Calculated properties

compound	symmetry	theory	result
YWN3	Pmc2_1, No. 26	r²SCAN	bulk modulus K 163 GPa
ScTiCo	P-62m	r²SCAN	average volume per atom 16.4 Å³/atom
SrCu3Se3	R-3, No. 148	r²SCAN	second-order elastic constant C15 -7.7 GPa
AgInBi	Immm, No. 71	r²SCAN+rVV10	4d orbital population per Ag atom (occupied states) 9.8; mean energy of the filled silver 4d states measured from the Fermi level -5.30 eV; 5s orbital population per In atom (occupied states) 1.3; mean energy of the filled indium 5s states measured from the Fermi level -5.23 eV; 5p orbital population per In atom (occupied states) 2.0; 6s orbital population per Bi atom (occupied states) 1.9
LiLa2PtO6	P2_1/c, No. 14	HSE06	magnitude of the largest Pt magnetic moment within atomic spheres 0.36 μB; magnitude of the largest O magnetic moment within atomic spheres 0.11 μB
CrNiP	Pnma, No. 62	r²SCAN	Ni NQCC (absolute value) 3.19 MHz; Ni NQR frequency ν_NQR (highest line) 1.59 MHz; EFG Vzz (P) 1.18 ×10²¹ V/m²; P quadrupolar asymmetry parameter ηQ 0.30
CuSbAs2	I-42d, No. 122	r²SCAN+rVV10	free-carrier plasma frequency 1.38 eV; root-mean-square Fermi velocity 4.45 ×10⁵ m/s; resistivity–mean free path product (ρλ) 119 ×10⁻¹⁶ Ω m²; minimum unscreened plasma frequency 1.35 eV; ħω_p (max) 1.45 eV; ρλ along the most favorable axis 107 ×10⁻¹⁶ Ω m²
MgIrPd2B	P4/mmm, No. 123	r²SCAN	R(450 nm) 58 %; R(550 nm) 62 %; R(633 nm) 60 %; R(650 nm) 60 %